With r2SCAN+rVV10, we obtain for the etch step (*Si)SiBr3 + Br2(g) → *SiBr + SiBr4(g) (Br2 breaking the last Si-Si back bond; once the site has reacted with 2 HBr) on Si(100)-(2×1), with one H on each dimer atom (1.18 nm² cell) (remark: may include the relief of strain in an etched pit) a Δμ<sub>⊥</sub> per cell (outward positive, post-step minus pre-step surface, any gas product gone) of 0.09 e Å.